Calculated properties

Compound	Space group	System	Theory	Remark	Result	experiment
orthorhombic Ag2SiO3	P212121	(001)-plane biaxial strain: +0.75%	PBEsol	-	orientationally averaged effective hole mass (harmonic average) 1.613 m0; ΔE vs. the undeformed cell 0.245 meV/atom; mean in-plane normal stress in the tension-positive convention 0.539 GPa	-
ScTi2VO6	R3	R3 order with 25% unlike pairs	PET-OMat-S (machine-learned potential)	-	atomic volume 11 A^3/atom	-
triclinic In2AlGaSe6	P1	+1.5% axial strain in the [001] direction	HSE06	-	length of lattice vector a 6.973 angstrom; cell parameter along the b axis 6.988 angstrom; c-axis lattice parameter 7.112 angstrom; density ρ 4.758 g/cc; mean nearest-neighbour (NN) spacing 2.414 angstrom; minimum first-shell coordination distance d_min of Se 2.322 angstrom	-
orthorhombic C2N2S2Se	Pnma	under 0.5 GPa pressure	r2SCAN+D3(BJ)	-	maximum first-shell bond length around nitrogen 1.163 angstrom; (V − V0)/V0 -3.450 %	-
hexagonal URhAl	P-62m	ε = +2.25% along [0001], all other strain components zero	PBEsol+SOC	-	DOS within ~0.2 eV of EF 1.704 states/eV per atom; largest local spin magnetic moment μ_spin 1.448 Bohr magnetons; maximum on-site orbital magnetic moment (absolute value) 1.566 Bohr magnetons	unstrained URhAl (ZrNiAl type, P-62m): ordered moment = 0.94 μB (for U, polarized neutron diffraction)
tetragonal Lu4ScAl5	P4/mmm	-	r2SCAN	-	DOS within ~0.2 eV of EF 0.382 states/eV per atom	-
orthorhombic TiRu6Si5	Cmmm	-	MACE-MPA-0 (machine-learned potential)	-	bulk modulus B0 302 GPa	-
monoclinic PbCu3O4	Pc	-	PBEsol	doubtful	formation energy -0.6 eV/atom	-
orthorhombic HgZnSeTe	Pmn21	-	HSE06	-	calculated min. direct gap 0.531 eV	-
TiPt2Se3Te3	P31m	+2.4% biaxial strain in the (0001) plane	rev-vdW-DF2	-	DOS within ~0.2 eV of EF 0.232 states/eV per atom; ΔE vs. the undeformed cell 7.936 meV/atom; mean in-plane normal stress in the tension-positive convention 2.224 GPa	-
tetragonal SrMg2P2	I4/mmm	-	PBEsol	-	bulk modulus B0 49 GPa	-
LuBiO4	P21/c	-0.5% uniaxial strain along [001]	PBEsol	-	ΔE vs. the undeformed cell 0.193 meV/atom; uniaxial normal stress (compression negative) -0.949 GPa	-